Calculated properties

At the PBE level, aluminum on the zinc site (site 1 of 3) in trigonal CdZn3O4 (P3m1) (16.7% Al) shows a theoretical gap between filled and empty levels of 0.000 eV.
At the rev-vdW-DF2 level, orthorhombic Ta3NbN4 (Cmm2) shows a theoretical gap between filled and empty levels of 0.000 eV.
According to rev-vdW-DF2, In substituting for Mo (site 2 of 2) in WMo3Te8 (P-6m2) (1 in 9) has a theoretical gap between filled and empty levels of 0.000 eV.
According to PBE, a neutral vacant indium site (site 1 of 3) in trigonal InAlN2 (P3m1) (36-atom cell) (remark: doubtful: the moment doesn't fit the electron count, so bands are partly filled on this k-mesh) has a theoretical gap between filled and empty levels of 0.000 eV and a theoretical widest gap near the Fermi level of 0.216 eV. Measurements on Al0.5In0.5N (alloy, wurtzite, P63mc) find an optical gap of 2.56 eV (film, sputtered on sapphire, degenerate n-type 10^20-10^21 cm-3, Burstein-Moss shifted).
According to r²SCANh, a neutral vacant molybdenum site (site 3 of 3) in orthorhombic WMo3S8 (Pmm2) (24-atom cell) (remark: doubtful: the moment doesn't fit the electron count, so bands are partly filled on this k-mesh) has a theoretical gap between filled and empty levels of 0.000 eV, a net spin moment of the cell of 1.5 μB and a largest spin moment on one atom of 0.151 μB.
According to PBE, cadmium on the lithium site in cubic LiSrTiH6 (F-43m) (1 in 4) has a theoretical gap between filled and empty levels of 0.000 eV.
According to LDA, monoclinic Cd5S2SeTe2 (Cm) has a theoretical gap between filled and empty levels of 0.000 eV.
According to BLYP, monoclinic In3Ga2As5 (Cm) has a theoretical gap between filled and empty levels of 0.028 eV.